GeSi2O6 in C222, at 4 GPa
functional: SevenNet-0+D3(BJ) (machine-learned potential)
V/N: 14 Å^3/atom

InGa3P4 in R3m, ε_[1-100] = -1.2%, uniaxial
functional: PBE
average transverse strain: 0.270 %

alpha-dilithium oxide
functional: GW (G₀W₀@PBE)
computed minimum direct band gap: 7.879 eV

IrCo2CuAl2 in P-4m2
functional: PBEsol
magnetic moment per atom: 0.5 μ_B/atom